{"formula": "a 3-atom Pt cluster on bare Si(100), with buckled dimers (p(2×2))", "case": "lowest form found, including any reaction with the surface", "xc": "DFT-PBEsol", "remark": "the same calculation in r2SCAN+rVV10 missed its lab check; it reacts with the surface, and a lower structure may well be missing", "energy per atom relative to the bulk metal [eV]": -0.54}